Computed values

Task: estimate the PBEsol result for Pd2PtCo3O6 (space group C2/m).
Answer: average distance from Pd to its 2 nearest neighbors 1.989 Å and average distance from Pt to its 2 nearest neighbors 1.977 Å